Simulation summary

- clean Ru(0001), reaction Ru(chd)(CO)3 → Ru(chd)(CO)2* + CO* (Ru(chd)(CO)3 = tricarbonyl(1,3-cyclohexadiene)ruthenium) at a full inhibitor layer of pyridine (bound by pyridine → pyridine*; 2.5 per nm²), 1.57 nm² supercell, gas pressure 10 Pa: transition-state theory on r²SCAN+rVV10 (remark: not checked against measurements; from a constrained structure, not a true saddle; the inhibitors move aside, over an unknown barrier; the rate leaves out the wait in a deeper state, so may be far too fast; the top may be a constrained point on the way into the layer; with estimated vibrations) activation energy for reaction out of the adsorbed state from the Arrhenius equation at 250 °C 1.02 eV, log10 of the prefactor of the reaction from the adsorbed state in s⁻¹ at 250 °C 10.6, log10 of the rate constant from the adsorbed state in s⁻¹ at 250 °C 0.8, log10 k_r (reverse reaction, k_r in s⁻¹) at 250 °C -16.2, log10 of the reactive sticking coefficient at 250 °C -11.4
- SiOCH model surface of methylated a-SiO2 (2.8 Si-CH3/nm², 1.4 OH/nm²), reaction O-H* + Ru(tmm)(CO)3 → O-Ru(CO)3(tmm·H)* (Ru(tmm)(CO)3 = tricarbonyl(trimethylenemethane)ruthenium) at a full inhibitor layer of 1,3-dimethylimidazol-2-ylidene (bound by IMe + H* → C5H9N2*; 0.7 per nm²), 1.45 nm² supercell, gas pressure 10 Pa: transition-state theory on rev-vdW-DF2//r²SCAN+rVV10 (remark: not checked against measurements; from a constrained structure, not a true saddle; one patch of a glass that a learned potential made; the slab may have a lower form; the true top may be higher; with estimated vibrations) activation energy for reaction out of the adsorbed state from the Arrhenius equation at 250 °C 0.97 eV, log10 of the rate constant from the adsorbed state in s⁻¹ at 250 °C 3.7, log10 k_r (reverse reaction, k_r in s⁻¹) at 250 °C 5.7, log10 of the forward turnover frequency in s⁻¹ at 250 °C, neglecting the reverse reaction -6.2